First-principles data

r2SCAN gives Ba2Ti5O7N2 (space group Fmm2) a volume of 12.2 Å³/atom.

r2SCAN predicts that Ir4Cu2Ga9 (space group P31m) has a net moment of 0.00 μB/atom.

r2SCAN+rVV10 gives (As4SeS2)(As4S3)2 (space group Cm) a volume of 26.1 Å³/atom.

r2SCAN predicts that Ba4Ti11O26 (space group P1) has a density of 4.64 g/cm³, an energy above competing phases of 23 meV/atom and a cohesive energy of 6.63 eV/atom.

r2SCAN+rVV10 gives CdZn2BeTe4 (space group I-42m) a net moment of 0.00 μB/atom.

r2SCAN predicts that the Sc5Hf2Ta3Os10 (110) surface (space group Immm) has a surface energy of 3.05 J/m2.

r2SCAN gives Sc8Se3S4 (space group C2/m) a density of 4.07 g/cm³, an energy above competing phases of 71 meV/atom, a cohesive energy of 5.27 eV/atom and a states at Fermi level of 0.45 per eV per atom.

r2SCAN+U, at the excited state's structure predicts that Li2SrSiO4 (space group P3121) has a depth of Ce³⁺'s 5d level below the conduction band of 1.36 eV.

r2SCAN+U gives PrBi8Fe7(BO3)16 (space group P1) a shear modulus of 59 GPa and a Young's modulus of 155 GPa.

r2SCAN gives the Ag5Pb3Zn8In(AsO4)12 (110) surface (space group C2) (remark: may be polar) a surface energy of 0.61 J/m2.

r2SCAN predicts that the Li2HgGaAlS5 (111) surface (space group C2) has a surface energy of 0.53 J/m2.

r2SCAN gives SrBiCuS3 (space group Cmcm) a net moment of 0.00 μB/atom.

PBEsol gives interstitial He in Ti8MoC6Sb2 (space group Cm) a binding energy of one added He atom of -1.16 eV, a volume that one added He atom takes up of 3.9 Å³ and a change of the cell's net moment with one He atom added of 0.00 μB.

r2SCANh predicts that Pb5O8 (space group C2/m) has a net moment of 0.00 μB/atom.

r2SCAN predicts that the YCdGaGe (0001) surface (space group P-3m1) has a work function of 3.86 eV.

r2SCAN+U predicts that the (010) surface of Ca2FeAlO5 (space group Pmc21) (on: anion) has an adsorption energy of H on an anion of -1.37 eV.

r2SCAN gives Zr4SnB2N2 (space group R3m) an energy of formation of -1.34 eV/atom.

G0W0 from r2SCAN (with r2SCAN's spin-orbit coupling added) predicts that orthorhombic SrSnO3 (space group Pnma) has a calculated least direct gap by G0W0 with spin-orbit coupling of 4.15 eV and a calculated excess of the least direct gap over the band gap by G0W0 with spin-orbit coupling of 0.06 eV.

SCAN gives Na2BiNbO6 (space group R3) a net moment of 0.00 μB/atom.

r2SCAN predicts that the 6H-BaGeO3 (11-22) surface has a surface energy of 0.84 J/m2.

r2SCAN predicts that NaMnW2O8 (space group P-1) has a volume of 11.8 Å³/atom.

r2SCAN predicts that Ni3Ga3Ge2 (space group R-3m) has a shear modulus of 61 GPa and a Young's modulus of 159 GPa.

r2SCAN predicts that the (101) surface of LiZnSiPN4 (space group I-4) has a surface energy of 2.07 J/m2.

r2SCAN predicts that the PdPtIn2 (0001) surface (space group P-3m1) has a work function of 4.30 eV.

r2SCAN gives ZnGa2Se2S2 (space group P-421m) a volume of 22.4 Å³/atom.

r2SCAN gives La3O3(O2)2 (space group P21/m) a calculated band gap of 0.00 eV.

PBEsol predicts that the Ti2RuAl (112) surface (space group Pmma) has a work function of 4.49 eV.

r2SCAN+rVV10 gives SrCaSi (space group P4/nmm) a calculated band gap of 0.61 eV.

r2SCAN predicts that Ag21Cd3Si7BO32 (space group R3) (remark: the magnetic order is undecided) has a largest atomic moment of 0.25 μB, a magnetisation of 0.07 T, a size of the spin polarisation at Fermi level of 38 % and a lead of parallel spins over the best other order of 2 meV per magnetic atom.

r2SCAN predicts that La4CdGa3 (space group Cm) has a net moment of 0.00 μB/atom.

r2SCAN predicts that the (11-20) surface of Ni3GaSb (space group P-6m2) (no spin) has a surface energy of 1.47 J/m2.

r2SCAN predicts that Sc6N5F (space group C2/m) has a surface energy of the lowest termination of the easiest face of 1.50 J/m² and a work function of the lowest termination of the easiest face of 2.28 eV.